Computed values

HSE06 gives Ba7Cu8ZnSi16O48 (P1) a ΔH_f of -2.5 eV/atom.

r²SCAN predicts that Sn2HoLiTe4 (Cmmm, #65) has a ΔH_f of -0.9 eV/atom.

r²SCAN+U+rVV10 gives RbFeC2O6 (R3, #146) a ΔH_f of -1.7 eV/atom.

r²SCAN predicts that ZnInAlTiN4 (Pc) has a ΔH_f of -0.9 eV/atom.

r²SCAN predicts that Pb2Ni (I4/mcm, #140) has a ΔH_f of 0.1 eV/atom.

r²SCAN gives Al10Zn6B (R3m, #160) a ΔH_f of 0.1 eV/atom.

r²SCAN gives Li11P4O16 (P21/m, #11) a ΔH_f of -2.5 eV/atom.

HSE06 gives double perovskite lanthanum cobalt manganese oxide (P21/c, #14) a ΔH_f of -2.7 eV/atom.